| crystal | symmetry | theory | density of states within about 0.2 eV of the Fermi energy [states/eV per atom] |
|---|---|---|---|
| Ta$_5$Mo | C2/m | HSE12 | 0.825 |